According to harmonic transition-state theory on rev-vdW-DF2, scission of surface-bound Al(CH₃)Cl₂ into surface-bound AlCl₂ and CH₃ on Mo(321) (remark: this method missed its lab check on barriers) has a log₁₀ of the forward rate constant k$_{f}$ (s⁻¹) at 200 °C of 9.5, a log₁₀ of the forward rate constant k$_{f}$ (s⁻¹) at 300 °C of 10.1, a log₁₀ of the forward rate constant k$_{f}$ (s⁻¹) at 400 °C of 10.6, a lg(k$_{rev}$/s⁻¹) at 300 °C, site-normalised, unit coverages of 5.1 and a log₁₀ of the surface reaction probability per collision from the gas phase at 300 °C of 0.0. According to harmonic transition-state theory on rev-vdW-DF2, the reaction of adsorbed Al(CH$_{3}$) with adsorbed H to form adsorbed Al and adsorbed CH$_{4}$ on Ru(0001) (remark: this method missed its lab check on barriers) has a log₁₀(k$_{1}$/s⁻¹), forward step, per site with θ = 1 for each adsorbed reactant, T = 200 °C of -5.9, a log₁₀(k$_{1}$/s⁻¹), forward step, per site with θ = 1 for each adsorbed reactant, T = 300 °C of -2.6, a log₁₀(k$_{1}$/s⁻¹), forward step, per site with θ = 1 for each adsorbed reactant, T = 400 °C of -0.3 and a lg(k$_{rev}$/s⁻¹) at 300 °C, site-normalised, unit coverages of 2.7. According to harmonic transition-state theory on rev-vdW-DF2, CF_ad → C$_{ad}$ + F_ad on the (211) surface of Rh (remark: this method missed its lab check on barriers) has a log₁₀ of the forward rate constant k$_{f}$ (s⁻¹) at 200 °C of 5.8, a log₁₀ of the forward rate constant k$_{f}$ (s⁻¹) at 300 °C of 7.1, a log₁₀ of the forward rate constant k$_{f}$ (s⁻¹) at 400 °C of 8.0 and a lg(k$_{rev}$/s⁻¹) at 300 °C, site-normalised, unit coverages of 1.2.